First-principles data

At the r2SCAN+rVV10 level, K2Co(CO3)2 (space group P-1) shows a bulk modulus B of 71 GPa.

According to PBE, B5ScY2 (space group Cmcm, orthorhombic) has a bulk modulus B of 149 GPa.

According to r2SCAN, CoNi4Re (space group P-6, hexagonal) has a bulk modulus B of 249 GPa.

At the r2SCAN level, tsumoite (bismuth monotelluride) shows a bulk modulus B of 24 GPa.